Calculated properties

Q: What does r2SCAN meta-GGA give for a defect pair of interstitial H and a P-on-Te substitution in TeZn in F4̄3m (charge 0, C3v symmetry, local vibrational mode: the 5th highest of 7 found about its light atoms, mostly of atoms other than the defect's H and P, 2-fold degenerate, in a phonon gap) (remark: its lab check passed, but had no case like this; the defect has a further local mode, which wasn't calculated)?
A: The harmonic vibrational frequency is 158 cm-1.

Task: estimate the r2SCAN+rVV10 result for the band of the bend of CH bonded to two C and Mg (the 4th highest in wavenumber of 4 such; 3 modes per cell) at the reacting site after the step O-SiMe3* + MgCp2 → O-Mg(C5H5)* + Si(C5H5)Me3 (earlier: SiMe3(NMe2) binds at O-H and loses NMe2 as HNMe2) on α-cristobalite SiO₂(101) with a single-silanol density of 4.9 nm⁻² (1.6 nm² cell) (remark: such values missed their lab check in r2SCAN+rVV10; the product may have lower forms).
Answer: intensity-weighted mean harmonic frequency 787 cm-1 and harmonic vibrational frequency upon H-to-D isotopic substitution 612 cm-1

Task: estimate the r2SCAN meta-GGA result for a defect pair of a N-on-O substitution and a N-on-O substitution in bixbyite In₂O₃ in Ia3̄ (charge +3, C2 symmetry, local vibrational mode: the only one, mainly a stretch of N-N) (remark: its lab check passed, but had no case like this).
Answer: harmonic vibrational frequency 1827 cm-1 and harmonic wavenumber ν̃ with both of the defect's nitrogen-14 atoms replaced by nitrogen-15 1765 cm-1

Q: What does r2SCAN meta-GGA give for a defect pair of a Sr-on-Hf substitution and a N-on-O substitution in polar orthorhombic HfO₂ in Pca2₁ (charge +1, at a 3-fold site of O, C1 symmetry, local vibrational mode: the only one) (remark: its lab check passed, but had no case like this; the structure may be metastable in r2SCAN)?
A: The harmonic vibrational frequency is 937 cm-1 and the harmonic wavenumber after ¹⁴N → ¹⁵N isotopic substitution at the defect N atom is 916 cm-1.

Q: What does r2SCAN meta-GGA give for a defect pair of interstitial H and a B-on-Ga substitution in zinc blende AsGa in F4̄3m (charge -1, C3v symmetry, local vibrational mode: the 3rd highest of 4, 2-fold degenerate)?
A: The harmonic vibrational frequency is 536 cm-1, the harmonic wavenumber for a supercell of 64 lattice sites with single-k-point sampling is 529 cm-1 and the harmonic wavenumber ν̃ after ¹¹B → ¹⁰B isotope substitution of the defect boron atom is 560 cm-1.

Q: What does DFT (PBEsol) give for the band of the bend of NH bonded to Ru and Si (the lower in wavenumber of 2 such; one mode per cell) at the reacting site after the step N-H* + RuCp2 → N-Ru(C5H5)* + CpH on β-Si₃N₄(0001) with 6.0 NH₂/nm² and 6.0 NH/nm² (1.5 nm² cell) (remark: such values missed their lab check in r2SCAN+rVV10; the product may have lower forms; less sure, as it couples to atoms that were held)?
A: The harmonic frequency is 701 cm-1.

Q: What does RPBE at r2SCAN's lattice give for a defect pair of interstitial H and a F-on-O substitution in O₄SiZr in I4₁/amd (charge 0, C1 symmetry, local vibrational mode: the 3rd highest of 4, in a phonon gap) (remark: its lab check passed, but had no case like this)?
A: The harmonic vibrational frequency is 816 cm-1.

Q: What does DFT (PBEsol) give for the band of the antisymmetric C-H stretch of CH3 bonded to Mo and Si (2 modes per cell) at the reacting site after the step SiMe3(NMe2) → SiMe3* + NMe2* on bare Mo(110) (1.1 nm² cell) (remark: such values missed their lab check in r2SCAN+rVV10; the product may have lower forms)?
A: The intensity-weighted mean harmonic frequency is 3035 cm-1.

Task: estimate the rev-vdW-DF2 result for the band of the bend of CH bonded to two C and Ru (the 5th highest in wavenumber of 6 such; 2 modes per cell) at the reacting site after the step RuCp2 → Ru(C5H5)* + C5H5* on uncovered (111) face of copper (0.9 nm² cell) (remark: such values missed their lab check in r2SCAN+rVV10; the product may have lower forms).
Answer: intensity-weighted mean harmonic frequency 858 cm-1

Q: What does rev-vdW-DF2 give for the band of the symmetric Ir-Si stretch of SiH bonded to three Ir (one mode per cell) at the reacting site after the step SiH3* → SiH2* + H* (earlier: SiH4 dissociates at its bond to H) on uncovered (111) face of iridium (1.0 nm² cell) (remark: such values missed their lab check in r2SCAN+rVV10; one H had left the Si atom beforehand, which the equation doesn't show; the product may have lower forms)?
A: The harmonic frequency is 444 cm-1.

Task: estimate the rev-vdW-DF2 result for the band of the rock of SiH2 bonded to Cl and O (mixed with the antisymmetric Al-O stretch of O bonded to two Al and Si; one mode per cell) at the reacting site after the step O-H* + SiH2Cl2 → O-SiH2Cl* + HCl on α-Al₂O₃(0001) (hydroxylated, bridging OH: 15.3 nm⁻²) (1.4 nm² cell) (remark: such values missed their lab check in r2SCAN+rVV10; the product may have lower forms).
Answer: harmonic frequency 651 cm-1

Q: What does RPBE at r2SCAN's lattice give for a defect pair of a N-on-O substitution and an Al-on-Hf substitution in ordered Hf₀.₅Zr₀.₅O₂ in Pc (polar orthorhombic phase, Hf and Zr in alternate (001) planes, charge +3, at a 3-fold site of O, C1 symmetry, local vibrational mode: the highest of 2) (remark: its lab check passed, but had no case like this)?
A: The harmonic vibrational frequency is 1122 cm-1.